DFT results

bare Ir(111) slab, surface Ir atom (bonded to 9 Ir, and to 2 C of the adsorbate; level with the adsorbate-free surface's top heavy atom; one of 2 alike) beside intact adsorbed benzotriazole, adsorption density 0.98 nm⁻² by r2SCAN on r2SCAN+rVV10 geometries => Bader charge of Ir (ground state) 0.02 e, Bader charge of Ir (with the core hole, counting its charge) -0.14 e, range of the initial-state Ir 4f7/2 shifts over the like atoms (highest less lowest) 0.09 eV